In₂Ga₄AsP₅ (Cm) | LDA | volume 22.0 Å³ per atom